[r2SCAN meta-GGA] CaHfSi2O7 [C2], at 300 K: 50% quantile of the κL-weighted phonon frequency distribution for a 100 nm grain size = 108 cm⁻¹, 90% quantile of the κL-weighted phonon frequency distribution for a 100 nm grain size = 411 cm⁻¹
[r2SCAN+U] ZnCoFe₄O₈ [F-43m], at 600 K: 50% quantile of the κL-weighted phonon frequency distribution for a 100 nm grain size = 89 cm⁻¹, 90% quantile of the κL-weighted phonon frequency distribution for a 100 nm grain size = 241 cm⁻¹
[r2SCAN meta-GGA] Ag2MgSnS4 [I-4], at 300 K: 50% quantile of the κL-weighted phonon frequency distribution for a 100 nm grain size = 29 cm⁻¹, 90% quantile of the κL-weighted phonon frequency distribution for a 100 nm grain size = 104 cm⁻¹
[r2SCAN+rVV10] Ca₃Cu₂O₄Br₂ [I4/mmm], at 300 K: 50% quantile of the κL-weighted phonon frequency distribution for a 100 nm grain size = 123 cm⁻¹, 90% quantile of the κL-weighted phonon frequency distribution for a 100 nm grain size = 329 cm⁻¹
[r2SCAN meta-GGA] Ga₂Si₂O₇ [P2₁/c], at 300 K: 50% quantile of the κL-weighted phonon frequency distribution for a 100 nm grain size = 93 cm⁻¹, 90% quantile of the κL-weighted phonon frequency distribution for a 100 nm grain size = 238 cm⁻¹
[r2SCAN+rVV10] MgSn2Se4 [C2/m], at 300 K: 50% quantile of the κL-weighted phonon frequency distribution for a 100 nm grain size = 41 cm⁻¹, 90% quantile of the κL-weighted phonon frequency distribution for a 100 nm grain size = 115 cm⁻¹
[r2SCAN meta-GGA] Rh2O3(II)-type Ga₂O₃, at 300 K: 50% quantile of the κL-weighted phonon frequency distribution for a 100 nm grain size = 111 cm⁻¹, 90% quantile of the κL-weighted phonon frequency distribution for a 100 nm grain size = 278 cm⁻¹
[r2SCAN meta-GGA] Y₃AuO₆ [P-1], at 300 K: 50% quantile of the κL-weighted phonon frequency distribution for a 100 nm grain size = 88 cm⁻¹, 90% quantile of the κL-weighted phonon frequency distribution for a 100 nm grain size = 261 cm⁻¹